First-principles data

reaction IrCp(CO)2* + O* → IrCp(CO)* + CO2* on Ir(211) precovered with 7.7 O per nm², 1.82 nm² cell by harmonic transition-state theory on optB88-vdW//rev-vdW-DF2 (remark: the same calculation in rev-vdW-DF2 missed its lab check on clean surfaces' barriers; an adsorbed state may be short-lived; the barrier may be too low, as DFT didn't follow the whole path; DFT didn't follow the whole path; may be too fast, as any rise to the separated fragments isn't counted) → log10 of the forward rate constant in site⁻¹ s⁻¹ at 200 °C and unit coverages -6.5, log10 of the forward rate constant in site⁻¹ s⁻¹ at 300 °C and unit coverages -3.1, log10 of the forward rate constant in site⁻¹ s⁻¹ at 400 °C and unit coverages -0.8